DFT results

Calculations on a (1 0 1) slab of YbPtGe (Pnma, orthorhombic) with r2SCAN+rVV10 yield an E$_{vac}$ − E$_F$ of 3.22 eV.
Calculations on a (1 1 0) slab of Ca$_3$Pb (Pm$\bar{3}$m, cubic) with PBE yield an E$_{vac}$ − E$_F$ of 2.15 eV.
With PBE, we obtain for a (1 1 2) slab of ThGa$_2$ (I4$_1$/amd, tetragonal) an E$_{vac}$ − E$_F$ of 3.92 eV.
Calculations on a (1 2 0) slab of Yb$_3$GeO (Pnma, orthorhombic) with r2SCAN+rVV10 yield an E$_{vac}$ − E$_F$ of 2.93 eV.
Calculations on the (0001) surface of NaC3 (P63/mmc) with r2SCAN+rVV10 yield an E$_{vac}$ − E$_F$ of 3.28 eV.
Calculations on a (0 0 1) slab of KPt$_2$P (P4/nmm, tetragonal) with r2SCAN yield an E$_{vac}$ − E$_F$ of 1.62 eV.